Simulation summary

monoclinic indium iridium chloride InIrCl6 in C2
functional: r²SCAN+rVV10 shifted to the HSE06 gap
refractive index at 589 nm normal to the ab plane: 1.97
refractive index n_a at 589 nm: 2.08
refractive index along the b axis at 589 nm: 2.08

C14H15N3O in P21
functional: r²SCAN+rVV10 shifted to the HSE06 gap
589 nm refractive index along an indicatrix axis inclined at 23° to a: 1.69
refractive index along the b axis at 589 nm: 1.75
refractive index n for 589 nm light polarised at 40° to the c axis: 1.86

TlCaIO6 in P-31c
functional: r²SCAN shifted to the HSE06 gap
refractive index at 589 nm (E ⊥ c): 1.99
refractive index n_c at 589 nm: 1.89

rhombohedral francium yttrium selenide FrYSe2 in R-3m
functional: r²SCAN+rVV10 shifted to the HSE06 gap
refractive index at 589 nm (E ⊥ c): 2.48
refractive index n_c at 589 nm: 2.43

monoclinic indium aluminum selenide InAlSe2 in C2/c
functional: r²SCAN+rVV10 shifted to the HSE06 gap
refractive index n_c at 589 nm: 3.16
RI (589 nm, ⊥ bc plane): 3.21
refractive index along the b axis at 589 nm: 3.26

Na3Sc2IrO6 in C2/m
functional: r²SCAN shifted to the HSE06 gap
refractive index at 589 nm normal to the ab plane: 1.91
refractive index n_a at 589 nm: 2.10
refractive index along the b axis at 589 nm: 2.11

monoclinic silver plutonium bromide Ag2PuBr6 in P21/c
functional: r²SCAN+rVV10 shifted to the HSE06 gap
refractive index along the b axis at 589 nm: 1.92
589 nm refractive index along an indicatrix axis inclined at 24° to a: 1.99
refractive index n for 589 nm light polarised at 56° to the c axis: 2.16

triclinic Na3BiO(OH)4·2H2O in P-1
functional: r²SCAN+rVV10 shifted to the HSE06 gap
refractive index n for 589 nm light polarised at 22° to the c axis: 1.68
589 nm refractive index along an indicatrix axis inclined at 30° to a: 1.72
refractive index n at 20° from [010] (λ = 589 nm): 1.74